Simulation summary

Formula	Symmetry	Case	Theory	Remark	Surface formation energy [J/m^2]
Rb2TiCl4Br2	I4/mmm	(100) surface, 14.3 Å film	PET-OMat-S (machine-learned potential)	-	0.1
Ba2TeH2	I4/mmm	(101) face, film thickness 12.4 Å	DFT (PBEsol)	-	0.5
Mg-Ir-Cu compound Mg3IrCu2	P-3m1	(10-10) face, film thickness 3.8 Å	SevenNet-l3i5 (machine-learned potential)	-	1.1
Fe-Co-Pd compound Fe5Co4Pd	P4/m	(101) face, film thickness 10.4 Å	HSE06 hybrid DFT	doubtful: it includes the strain energy of another functional's geometry	2.3
Y2SSeH2	P-3m1	(11-20) surface, 9.4 Å film	optB88-vdW	doubtful: it includes the strain energy of another functional's geometry	1.3
Ti4AlSiN2	P-6m2	(11-20) face, film thickness 4.4 Å	HSE12s	doubtful: it includes the strain energy of another functional's geometry	2.3
hexagonal ZnTiO3	-	(10-11) face, film thickness 4.2 Å	HISS	doubtful: it includes the strain energy of another functional's geometry	0.8
MgPt4Pd4	I4/mmm	(100) surface, 8.3 Å film	EAM (force field)	-	1.9